Computed values

r2SCAN+D3(BJ) gives Bi substituting for Sn in SnHfS2Se2 (P-3m1, trigonal) (1/4 substitution) a lattice constant a of 3.728 angstrom, a c of 12.16 angstrom, a mean distance between the dopant and its 6 nearest neighbours of 2.715 angstrom and a volume change per atom of 1.878 %.
r²SCAN predicts that Se substituting for Sb (8-fold site) in ZnSnBaSb2 (Cc, monoclinic) (1/12 substitution) has a lattice constant a of 4.823 angstrom, a lattice parameter b of 17.57 angstrom, a c of 7.448 angstrom, a mean distance between the dopant and its 8 nearest neighbours of 3.182 angstrom and a volume change per atom of -0.684 %.
HSE06 predicts that Ga substituting for In in InMg2NaSe4 (I-42m, tetragonal) (1/5 substitution) has a lattice constant a of 6.245 angstrom, a c of 11.51 angstrom, a mean distance between the dopant and its 4 nearest neighbours of 2.423 angstrom and a volume change per atom of -1.221 %.
r²SCAN predicts that GaIn6PAs6 (P1, triclinic) has a lattice constant a of 4.257 angstrom, a lattice parameter b of 4.257 angstrom and a c of 24.49 angstrom.
r2SCAN+D3(BJ) gives Te substituting for S (site 4 of 4) in TaPt3S4Se4 (P3m1) (1 in 12) a lattice constant a of 3.599 angstrom, a c of 22.18 angstrom, a mean distance between the dopant and its 3 nearest neighbours of 2.832 angstrom and a volume change per atom of 1.524 %.
r²SCAN predicts that Pd substituting for Cr in C15 NbCr2 (Fd-3m) (1 in 16) has a lattice constant a of 6.938 angstrom, a mean distance between the dopant and its 6 nearest neighbours of 2.559 angstrom and a volume change per atom of 0.990 %.
HSE06 gives AgRbO2 (Pmmm, orthorhombic) a lattice constant a of 3.027 angstrom, a lattice parameter b of 3.869 angstrom and a c of 6.033 angstrom.
r²SCAN predicts that Al substituting for Fe (site 2 of 3) in Fe3Sc (R-3m, rhombohedral) (2.78% Al-doped) has a lattice constant a of 4.978 angstrom, a c of 23.96 angstrom, a mean distance between the dopant and its 6 nearest neighbours of 2.489 angstrom and a volume change per atom of 0.389 %.
r²SCAN gives Pt substituting for Rh (next to 12 Rh) in RuRh (P-3m1) (25% Pt) a lattice constant a of 2.713 angstrom, a c of 17.44 angstrom, a mean distance between the dopant and its 12 nearest neighbours of 2.753 angstrom and a volume change per atom of 1.546 %.
r²SCAN gives NbZr2Sb (P4/mmm, tetragonal) a lattice constant a of 3.669 angstrom, a c of 6.277 angstrom, a ρ of 7.802 g/cc, a mean NN distance of 3.028 angstrom and a mean separation ⟨d⟩ between zirconium and its 10 closest neighbors of 3.054 angstrom.
r²SCAN predicts that ZnPdTi4 (P4/mmm, tetragonal) has a lattice constant a of 3.063 angstrom, a c of 10.22 angstrom, a ρ of 6.289 g/cc, a mean NN distance of 2.739 angstrom and a mean separation ⟨d⟩ between palladium and its 12 closest neighbors of 2.848 angstrom.
r²SCAN gives Cu substituting for Mn in MnVZr2Ge2 (P-4m2, tetragonal) (1/4 substitution) (remark: doubtful) a lattice constant a of 3.781 angstrom, a c of 7.160 angstrom, a mean distance between the dopant and its 8 nearest neighbours of 2.661 angstrom and a volume change per atom of -0.343 %.
HSE06 predicts that rubidium carbodiimide (C2/m, monoclinic) has a lattice constant a of 6.104 angstrom, a lattice parameter b of 6.040 angstrom and a c of 6.044 angstrom.
r²SCAN gives Ir substituting for P in Ag3PSe4 (Pmn21) (1 in 4) a lattice constant a of 8.035 angstrom, a lattice parameter b of 7.298 angstrom, a c of 6.700 angstrom, a mean distance between the dopant and its 4 nearest neighbours of 2.334 angstrom and a volume change per atom of 0.744 %.
HSE06 predicts that AlBiO3 (P4mm, tetragonal) has a lattice constant a of 3.612 angstrom and a c of 4.519 angstrom.
r2SCAN+D3(BJ) predicts that Pb substituting for Li (site 1 of 2) in Li3HTeO4 (P21/m, monoclinic) (1/12 substitution) has a lattice constant a of 5.431 angstrom, a lattice parameter b of 6.466 angstrom, a c of 6.956 angstrom, a mean distance between the dopant and its 4 nearest neighbours of 2.366 angstrom and a volume change per atom of 14.04 %.
r²SCAN predicts that Co substituting for Ir in Ir2S3 (Pbcn) (1 in 16) has a lattice constant a of 8.488 angstrom, a lattice parameter b of 6.011 angstrom, a c of 6.150 angstrom, a mean distance between the dopant and its 6 nearest neighbours of 2.327 angstrom and a volume change per atom of -0.708 %.
r²SCAN gives La2CuGa4Al3 (P-4m2) a lattice constant a of 4.339 angstrom and a c of 10.58 angstrom.
HSE06 predicts that HfAg2Rb2S4 (C222, orthorhombic) has a lattice constant a of 6.142 angstrom, a lattice parameter b of 13.63 angstrom and a c of 6.114 angstrom.
r2SCAN+D3(BJ) gives MoVS3Te (P-6m2) a lattice constant a of 3.253 angstrom and a c of 25.27 angstrom.
r²SCAN gives Ga3Co5 (Cmmm, orthorhombic) a lattice constant a of 5.692 angstrom, a lattice parameter b of 8.074 angstrom and a c of 4.031 angstrom.
r²SCAN gives Na substituting for Zr in Au6TiZr (C2/m, monoclinic) (1/4 substitution) a lattice constant a of 8.796 angstrom, a lattice parameter b of 4.297 angstrom, a c of 8.535 angstrom, a mean distance between the dopant and its 12 nearest neighbours of 2.974 angstrom and a volume change per atom of -0.151 %.
r²SCAN gives Sr substituting for Nb in D022 NbPd3 (I4/mmm) (1 in 9) a lattice constant a of 3.936 angstrom, a c of 8.061 angstrom, a mean distance between the dopant and its 12 nearest neighbours of 2.921 angstrom and a volume change per atom of 2.238 %.
GGA-PBEsol gives Al4Ni2Co3Ru3 (P2/m, monoclinic) a lattice constant a of 6.368 angstrom, a lattice parameter b of 2.906 angstrom, a c of 8.090 angstrom and a conventional-cell β of 107.5 degrees.